Crystal & Theory & Hf height above the topmost atoms of the clean surface [Å] & off-centre displacement of the hafnium atom [Å] & Hf–Si NN distance [Å] & Hf–Ta NN distance [Å] & Bader charge on Hf [e] & Largest atomic displacement in the host lattice [Å] \\
\hline
substitutional Hf at the Ta site 4.2 Å below the Si-terminated TaSi2(10-12) surface & rev-vdW-DF2 & -4.14 & 0.02 & 2.64 & 3.18 & 1.21 & 0.05 \\